Computed values

Q: What does r²SCAN give for Ir2 Mo1 Rh1 in Ama2, No. 40?
A: The Fermi-level density of states is 0.63 per eV per atom.

Q: What does r²SCAN give for Ba1 Ge6 Pd12 in R-3m, No. 166?
A: The Fermi-level density of states is 0.45 per eV per atom.

Q: What does r²SCAN give for In1 Ir2 Y6 in Immm, No. 71?
A: The Fermi-level density of states is 0.70 per eV per atom.

Q: What does r²SCAN give for Au1 Ba2 In1 in P4/mmm, No. 123?
A: The Fermi-level density of states is 0.54 per eV per atom.